First-principles data

the study of a defect (r2SCAN, against HSE06's band edges, with one trapped carrier's self-interaction removed) gives P on S's site in KCuZnTiSe3S (P1) a mid-gap defect formation energy in the most favourable chemical-potential limit of 2.37 eV.
the study of a defect (r2SCAN, against HSE06's band edges, with one trapped carrier's self-interaction removed) predicts that the Ga_Ge defect in BeGeN2 (Pna21) has a mid-gap defect formation energy in the most favourable chemical-potential limit of 0.24 eV.
the study of a defect (r2SCAN+rVV10, against HSE06's band edges) gives the H_i defect in Li9Ag3As4 (I-42m) a mid-gap defect formation energy in the most favourable chemical-potential limit of 1.12 eV.
the study of a defect (r2SCAN+rVV10, against HSE06's band edges) predicts that the H_i defect in Be4TeSe3 (R3m) has a mid-gap defect formation energy in the most favourable chemical-potential limit of 1.70 eV.
the study of a defect (r2SCAN, against HSE06's band edges) predicts that Cu on Mg's site in MgZnO2 (Pna21) has a mid-gap defect formation energy in the most favourable chemical-potential limit of 0.75 eV.
the study of a defect (r2SCAN, against HSE06's band edges) gives the Cl_i defect in Mg3WO6 (R-3) a mid-gap defect formation energy in the most favourable chemical-potential limit of 5.03 eV and an E_f(Cl_i) at EF = E_VBM + Eg/2 with μ_Cl at its elemental value of 3.83 eV.
the study of a defect (r2SCAN, against HSE06's band edges, with one trapped carrier's self-interaction removed) gives the H_i defect in HfSnO4 (Cmmm) a mid-gap defect formation energy in the most favourable chemical-potential limit of 0.18 eV.
the study of a defect (r2SCAN, against HSE06's band edges, with one trapped carrier's self-interaction removed) gives interstitial H in LiWO3 (P-1) a mid-gap defect formation energy in the most favourable chemical-potential limit of 0.85 eV.